the hexagonal close-packed zinc metal(0001) surface (9.9 Å slab) was studied in DFT (PBE), where its average distance from each atom to its closest neighbor equals 2.633 Å, its z_max − z_min of the slab's atomic positions equals 7.496 Å and its shortest interatomic distance d_min equals 2.633 Å.
Within DFT (PBE), the MoB-type tungsten monoboride(110) surface (6.7 Å slab) is found to have an average distance from each atom to its closest neighbor of 2.017 Å, a z_max − z_min of the slab's atomic positions of 5.417 Å and a shortest interatomic distance d_min of 1.784 Å.
A (110) slab of Ga2 Ir1 Li1 (approx. thickness 8 Å, Cd instead of the outermost Li) was studied in DFT (PBEsol), where its average distance from each atom to its closest neighbor equals 2.590 Å, its thickness between the outermost atoms equals 8.348 Å and its distance from a substituent to the closest unsubstituted atom of the slab equals 2.793 Å.
the In1 N4 Sc3(010) surface (space group C2/m, #12) (4.8 Å slab) was studied in DFT (PBEsol), where its average distance from each atom to its closest neighbor equals 2.171 Å, its z_max − z_min of the slab's atomic positions equals 3.272 Å and its shortest interatomic distance d_min equals 2.071 Å.
the Hg1 O2 Zn1(110) surface (space group Cmmm, #65) (6.1 Å slab) was studied in DFT (PBE), where its average distance from each atom to its closest neighbor equals 2.004 Å, its z_max − z_min of the slab's atomic positions equals 3.660 Å and its shortest interatomic distance d_min equals 1.963 Å.
Within DFT (PBEsol), the (11-20) surface of CdHgSeTe (space group R3m) (8.9 Å film) is found to have an average distance from each atom to its closest neighbor of 2.645 Å, a z_max − z_min of the slab's atomic positions of 7.466 Å and a shortest interatomic distance d_min of 2.592 Å.
the As1 Ga3 P1 Sb1(100) surface (space group Imm2, #44) (8.1 Å slab) was studied in DFT-LDA, where its average distance from each atom to its closest neighbor equals 2.406 Å, its z_max − z_min of the slab's atomic positions equals 6.646 Å and its shortest interatomic distance d_min equals 2.313 Å.
Within DFT (PBEsol), the Nb5 Te4(001) surface (space group I4/m, #87) (5.4 Å slab) is found to have an average distance from each atom to its closest neighbor of 2.711 Å, a z_max − z_min of the slab's atomic positions of 4.066 Å and a shortest interatomic distance d_min of 2.500 Å.
the Pb2 S3 Sn1(010) surface (space group P2_1/m, #11) (6.3 Å slab) was studied in DFT (PBE), where its average distance from each atom to its closest neighbor equals 2.625 Å, its z_max − z_min of the slab's atomic positions equals 4.032 Å and its shortest interatomic distance d_min equals 2.427 Å.
Within DFT-LDA, the Ba1 Ge2 Zr1(100) surface (space group Pmn2_1, #31) (7.8 Å slab) is found to have an average distance from each atom to its closest neighbor of 2.745 Å, a z_max − z_min of the slab's atomic positions of 6.974 Å and a shortest interatomic distance d_min of 2.505 Å.
Within DFT (PBE), the Mo1 Pt4 V1(100) surface (space group C2/m, #12) (8.4 Å slab) is found to have an average distance from each atom to its closest neighbor of 2.696 Å, a z_max − z_min of the slab's atomic positions of 6.808 Å and a shortest interatomic distance d_min of 2.683 Å.
Within DFT (PBE), the zinc blende cadmium(II) telluride(110) surface (7.0 Å slab) is found to have an average distance from each atom to its closest neighbor of 2.819 Å, a z_max − z_min of the slab's atomic positions of 5.051 Å and a shortest interatomic distance d_min of 2.805 Å.
Within DFT (PBE), the (100) surface of ZrO2 (space group P42/nmc) (7.2 Å film) is found to have an average distance from each atom to its closest neighbor of 2.015 Å, a z_max − z_min of the slab's atomic positions of 5.687 Å and a shortest interatomic distance d_min of 1.998 Å.
the Hg1 Mg3 S1 Te3(11-20) surface (space group P3m1, #156) (11.1 Å slab) was studied in DFT (PBEsol), where its average distance from each atom to its closest neighbor equals 2.625 Å, its z_max − z_min of the slab's atomic positions equals 9.752 Å and its shortest interatomic distance d_min equals 2.346 Å.
the Al1 Ga2 Sb3(110) surface (space group C222_1, #20) (11.6 Å slab) was studied in DFT (PBEsol), where its average distance from each atom to its closest neighbor equals 2.669 Å, its z_max − z_min of the slab's atomic positions equals 10.46 Å and its shortest interatomic distance d_min equals 2.635 Å.
the S1 Te1 Zn2(11-20) surface (space group R3m, #160) (4.0 Å slab) was studied in DFT (PBEsol), where its average distance from each atom to its closest neighbor equals 2.329 Å, its z_max − z_min of the slab's atomic positions equals 2.848 Å and its shortest interatomic distance d_min equals 2.247 Å.
the La3 Sc1(0001) surface (space group P6_3/mmc, #194) (11.3 Å slab) was studied in DFT-LDA, where its average distance from each atom to its closest neighbor equals 3.335 Å, its z_max − z_min of the slab's atomic positions equals 8.418 Å and its shortest interatomic distance d_min equals 3.326 Å.
Within DFT (PBEsol), the Ge1 Ru2 Si1(001) surface (space group P2_1, #4) (4.8 Å slab) is found to have an average distance from each atom to its closest neighbor of 2.423 Å, a z_max − z_min of the slab's atomic positions of 3.675 Å and a shortest interatomic distance d_min of 2.365 Å.
Within DFT (PBEsol), the B2 C3 Th3(110) surface (space group P2/m, #10) (7.8 Å slab) is found to have an average distance from each atom to its closest neighbor of 2.022 Å, a z_max − z_min of the slab's atomic positions of 5.923 Å and a shortest interatomic distance d_min of 1.465 Å.
The (010) surface of orthorhombic Cu2GeSe3 (space group Imm2) (11.9 Å film) was studied in DFT (PBE), where its average distance from each atom to its closest neighbor equals 2.374 Å, its z_max − z_min of the slab's atomic positions equals 10.06 Å and its shortest interatomic distance d_min equals 2.351 Å.
Within PBE+D3(BJ), a sheet of TiBr3 (space group R-3) (1 layer) is found to have an average distance from each atom to its closest neighbor of 2.573 Å, a thickness between the outermost atoms of 3.024 Å and a lattice parameter a of 6.317 Å.
Within DFT (PBEsol), the (001) surface plane of ScB12 (scandium dodecaboride) (space group Fm-3m, #225) (7.4 Å slab) is found to have an average distance from each atom to its closest neighbor of 1.731 Å, a z_max − z_min of the slab's atomic positions of 6.030 Å and a shortest interatomic distance d_min of 1.631 Å.
Within DFT (PBEsol), the A-type yttrium sesquioxide(0001) surface (5.8 Å slab) is found to have an average distance from each atom to its closest neighbor of 2.265 Å, a z_max − z_min of the slab's atomic positions of 4.162 Å and a shortest interatomic distance d_min of 2.195 Å.
Within DFT (PBEsol), the Ga2 Li2 S1 Se3(010) surface (space group Cm, #8) (9.8 Å slab) is found to have an average distance from each atom to its closest neighbor of 2.354 Å, a z_max − z_min of the slab's atomic positions of 9.107 Å and a shortest interatomic distance d_min of 2.260 Å.